First-principles data

## Ba3NiO4 (R-3c), Cr substituting for Ni, substituted fraction x = 1/4
r2SCAN results
remark: doubtful: two programs disagree under PBEsol
net spin magnetic moment per cell: 8 Bohr magnetons
largest atomic spin magnetic moment: 1.670 Bohr magnetons

## Cd4SSe2Te (Amm2)
vdW-DF-C09 results
remark: doubtful: the gap is so narrow that the bands may be inverted
me*: 0.06 m₀

## Mg2HfO4 (C2/m), (1 0 0) facet, 10.6 Å thick film
PBEsol results
conduction band minimum below the vacuum level: 2.4 eV

## AgBC4PN3 (R3m)
r2SCAN results
remark: doubtful
direction-averaged hole mass mh (harmonic mean): 2.191 m₀

## Cd3S2Se (Cc), (0 1 0) facet, 10.9 Å thick film
PBEsol results
conduction band minimum below the vacuum level: 4.5 eV

## GaAlBN3 (P21)
CAM-B3LYP results
computed largest energy gap near the Fermi level: 8.806 eV
computed energy of the lowest unoccupied state relative to the highest occupied state: 8.806 eV

## In3Al3NP5 (P3m1), Fe substituting for Al (site 1 of 3), substituted fraction x = 1/9
PBEsol results
remark: doubtful: the moment doesn't fit the electron count, so bands are partly filled on this k-mesh
net spin magnetic moment per cell: 4.701 Bohr magnetons
largest atomic spin magnetic moment: 3.166 Bohr magnetons

## tin(IV) sulfide (R-3m), Fe substituting for Sn (site 1 of 2), substituted fraction x = 1/12
LDA+U results
remark: doubtful: the moment doesn't fit the electron count, so bands are partly filled on this k-mesh
net spin magnetic moment per cell: 2.209 Bohr magnetons
largest atomic spin magnetic moment: 2.843 Bohr magnetons

## Mg2Zn5O7 (Cm), neutral O vacancy (site 5 of 7), 28-atom cell, from the pure elements
PBEsol results
ΔEf: 3.8 eV

## Ag5Cu4 (C2/m)
r²SCAN+rVV10 results
density of states within about 0.4 eV of the Fermi energy: 0.287 states/eV per atom

## Sr2Zn3InAl4 (C222), Li substituting for Zn (4-fold site), substituted fraction x = 1/9
r2SCAN results
density of states within about 0.4 eV of the Fermi energy: 0.304 states/eV per atom

## Rh2Cu2Zn3 (R-3m), (0001) facet, 12.0 Å thick film
MS-PBEl results
vacuum work function: 4.5 eV

## molybdenum hemicarbide (Pnnm), (0 1 0) facet, 13.0 Å thick film
HSE06 results
vacuum work function: 3.6 eV
observed: Mo2C (phase not stated): work function = 4.74 eV

## Ni2Cu7 (P-31m)
r²SCAN+rVV10 results
density of states within about 0.4 eV of the Fermi energy: 0.536 states/eV per atom

## Y2Pt4ZnGa3 (C222), Ge substituting for Ga (8-fold site), substituted fraction x = 1/9
SG4 results
substitution energy: 0.1 eV

## Ru2Ir2CuAl3 (R-3m)
r2SCAN results
ΔEf: -0.6 eV/atom

## CoCu6 (R-3m), Ag substituting for Cu (site 1 of 3), doped with 16.7% silver
rMS-RPBEl results
density of states within about 0.4 eV of the Fermi energy: 0.412 states/eV per atom
spin polarization P close to the Fermi level: -28.79 %
net spin magnetic moment per cell: 1.809 Bohr magnetons
largest atomic spin magnetic moment: 1.843 Bohr magnetons

## lead(II) telluride (P63/mmc), (11-20) facet, 6.7 Å thick film
LDA results
computed energy band gap: 0.0 eV
observed: bulk PbTe (cubic): band gap = 0.32 eV (300 K, direct)

## niobium oxydibromide (P-1), freestanding sheet, thickness 1 layer
HSE06+D3(BJ) results
computed energy band gap: 1.8 eV

## triclinic niobium trisulphide, Mn substituting for Nb (site 2 of 2), substituted fraction x = 1/8
GAM results
net spin magnetic moment per cell: 4 Bohr magnetons
largest atomic spin magnetic moment: 3.998 Bohr magnetons

## TiV2Mo (F-43m), (110) surface, 4.3 Å film
r2SCAN results
specific surface energy: 2.4 J m⁻²

## BaSr3Pd (Pm-3m)
MS0 results
density of states within about 0.4 eV of the Fermi energy: 0.818 states/eV per atom

## VMo2CrN4 (P-6m2), Ti substituting for Mo, substituted fraction x = 1/8
MGGAC results
density of states within about 0.4 eV of the Fermi energy: 0.465 states/eV per atom

## Cu3Au-type Pt3In
r²SCAN+rVV10 results
density of states within about 0.4 eV of the Fermi energy: 0.665 states/eV per atom

## MnGaSi (I4/mmm)
PBEsol results
softest optical mode frequency at q = 0 (negative if unstable): 83.02 1/cm

## In4Al3As6Sb (Cm), Pb substituting for In (site 1 of 4), substituted fraction x = 1/12
r2SCAN results
lattice parameter along the a axis: 7.362 Å
cell length b: 4.248 Å
c: 24.49 Å
mean dopant-site bond length (CN = 4): 2.783 Å
ΔV_atom/V_atom: 1.151 %

## CaRuP (P4/nmm), (1 0 1) facet, 10.4 Å thick film
LDA results
remark: doubtful: it includes the strain energy of another functional's geometry
specific surface energy: 1.3 J m⁻²

## CoAg2Cu (R3m)
r2SCAN results
average volume per atom: 14 A^3/atom

## Fe5Ni (C2/m)
MACE-MPA-0 (machine-learned potential) results
remark: not the ground state
softest optical mode frequency at q = 0 (negative if unstable): 106.2 1/cm

## La4CuZn (P4/mmm), Cd substituting for Cu, 1 in 4
HSE06 results
density of states within about 0.4 eV of the Fermi energy: 0.934 states/eV per atom

## Sr3Cu2Fe2As4 (P-3m1)
r2SCAN results
lattice parameter along the a axis: 4.162 Å
c: 16.06 Å

## FeSeS (P213), (0 0 1) facet, 8.3 Å thick film
HSE06 results
conduction band minimum below the vacuum level: 3.4 eV